Simulation summary

Compound & System & Theory & Remark & Result \\
\hline
ZrO2 (Pca2₁) doped with Ti at 9.38% of the cation sublattice & zero pressure, one Zr29Ti3O64 SQS & r2SCAN+rVV10 & - & V/N_cation 33.60 Å3; mean polar displacement of the anions from their fluorite sites 0.260 Å \\
polar orthorhombic (Pca21) HfO2 with Se on 6.25% of the anion sites & stress-free, Hf32O60Se4 cell & r2SCAN+rVV10 & - & V/N_cation 34.64 Å3; mean polar displacement of the anions from their fluorite sites 0.372 Å \\
Be-doped, O-deficient tetragonal Hf0.5Zr0.5O2 (P42/nmc) with Be on 9.38% of cation sites and compensating vacancies on 4.69% of O sites & zero pressure, one Zr15Hf14Be3O61 SQS & r2SCAN+rVV10 & - & V/N_cation 32.89 Å3 \\
w-AlN:Lu with Lu at 8.33% of cation sites & (0001) film, biaxial strain ε = -2%, one Al44Lu4N48 quasirandom cell, lowest-lying unconstrained +P to −P path found, 48 f.u. & r2SCAN+rVV10 & - & cell volume per cation at the saddle point 21.55 Å3; c/a ratio at the saddle point 1.681; calculated electronic band gap (at the transition state) 4.13 eV \\
zinc blende Al0.75Sc0.25N with B on 2.08% of the cation sites & stress-free, one quasi-random Al35Sc12BN48 cell & r2SCAN+rVV10 & - & V/N_cation 22.39 Å3 \\
polar o-ZrO2 with 12.5% of the cations replaced by Sb and 3.12% of the O sites left vacant as compensation & zero stress, one Zr28Sb4O62 SQS supercell, coherent switching, oxygen moving across the cation planes, Pbcm pathway & r2SCAN+rVV10 & - & cell volume per cation at the saddle point 33.76 Å3; calculated electronic band gap (at the transition state) 2.28 eV \\
wurtzite AlN with Zn on 18.8% of the cation sites and compensating vacancies on 6.25% of the N sites & stress-free, one quasi-random Al39Zn9N45 cell & r2SCAN+rVV10 & - & V/N_cation 21.62 Å3; c/a 1.597; u_avg (wurtzite internal parameter) 0.3875 \\
w-GaN:Sc with Sc at 20.8% of cation sites & zero pressure, one Ga38Sc10N48 SQS & r2SCAN+rVV10 & - & V/N_cation 23.77 Å3; c/a 1.600; u_avg (wurtzite internal parameter) 0.3817 \\
polar orthorhombic (space group No. 29) HfO2 co-substituted with Al (3.12% of cation sites) and Sc (3.12% of cation sites) plus compensating O-site vacancies (1.56% of O sites) & zero pressure, one Hf30AlScO63 SQS & r2SCAN+rVV10 & - & V/N_cation 32.96 Å3; mean polar displacement of the anions from their fluorite sites 0.270 Å \\
polar orthorhombic (Pca21) ZrO2 with Si on 6.25% of the cation sites, with the dopants filling adjacent cation planes in turn, normal to the polar phase's c axis & stress-free, Zr30Si2O64 cell, lowest unconstrained path found for polarization reversal in 32 formula units & r2SCAN+rVV10 & - & cell volume per cation at the saddle point 33.87 Å3; calculated electronic band gap (at the transition state) 4.23 eV \\
polar orthorhombic (Pca21) Hf0.5Zr0.5O2 with Ga on 3.12% of the cation sites and F on 1.56% of the anion sites & stress-free, one quasi-random Zr16Hf15GaO63F cell, uniform polarization reversal with oxygen crossing the cation planes, through Pbcm & r2SCAN+rVV10 & - & cell volume per cation at the saddle point 32.61 Å3; calculated electronic band gap (at the transition state) 4.59 eV \\
Gd-doped, O-deficient tetragonal ZrO2 (P42/nmc) with Gd on 6.25% of cation sites and compensating vacancies on 1.56% of O sites & in-plane lattice fixed to the polar phase's (111) plane at -3% biaxial strain, most stable orientation of this phase, one Zr30Gd2O63 special quasirandom structure & r2SCAN+rVV10 & the tetragonal cell is distorted, and is tetragonal only on average & V/N_cation 34.30 Å3; average biaxial film stress σf (compressive negative) -2.7 GPa \\
AlN with 8.33% cation-site La doping in the layered-hexagonal (h-BN-type) phase, layers held planar & zero pressure, one Al44La4N48 SQS & r2SCAN+rVV10 & - & V/N_cation 21.25 Å3; c/a 1.287 \\
wurtzite AlN co-doped with Be (4.17% of cation sites) and Ge (4.17% of cation sites) & zero pressure, one Al44Be2Ge2N48 SQS & r2SCAN+rVV10 & - & V/N_cation 20.58 Å3; c/a 1.604; u_avg (wurtzite internal parameter) 0.3812 \\
Hf0.25Zr0.75O2 in the polar orthorhombic phase (space group Pca2_1, No. 29) with uncompensated V_O on 3.12% of O sites & fully relaxed, one Zr24Hf8O62 SQS, uniform switching through the tetragonal P4_2/nmc structure & r2SCAN+rVV10 & - & cell volume per cation at the saddle point 33.67 Å3; calculated electronic band gap (at the transition state) 1.28 eV \\
w-AlN:Gd with Gd at 25% of cation sites & stress-free, single Al36Gd12N48 special quasirandom structure, collective polarization reversal through the hexagonal-BN-like intermediate & r2SCAN+rVV10 & 4f levels left out & cell volume per cation at the saddle point 23.56 Å3; c/a ratio at the saddle point 1.314; calculated electronic band gap (at the transition state) 1.70 eV \\